Computed values

CH3C(CH2)OH adsorbed on Al/Cu-terminated η2-CuAl(001) (axes b < c < a)
functional: RPBE//rev-vdW-DF2
remark: the same calculation in rev-vdW-DF2 missed its lab check on binding energies
free energy of adsorption with harmonic vibrational contributions at 200 °C and 10 Pa: 0.60 eV
free energy of adsorption with harmonic vibrational contributions at 300 °C and 10 Pa: 0.88 eV
free energy of adsorption with harmonic vibrational contributions at 400 °C and 10 Pa: 1.16 eV